surface step NH<sub>2</sub>* + O* ⟶ NH* + OH* on tetragonal MoSi<sub>2</sub>(112) terminated by Si | harmonic transition-state theory on rev-vdW-DF2 (remark: this method missed its lab check on barriers; a much lower path may exist) | log10 k<sub>fwd</sub> (s⁻¹ per site, unit coverages) at 200 °C 1.5 | log10 k<sub>fwd</sub> (s⁻¹ per site, unit coverages) at 300 °C 3.3 | log10 k<sub>fwd</sub> (s⁻¹ per site, unit coverages) at 400 °C 4.6 | log10 of the reverse reaction rate per site in s⁻¹ at unit coverages and 300 °C 3.3